1. TlAlS2 (space group C2/c): r2SCAN+rVV10 effective mass of holes at 3° to the ab-plane normal 0.27 m_0, hole effective mass perpendicular to that direction 0.97 m_0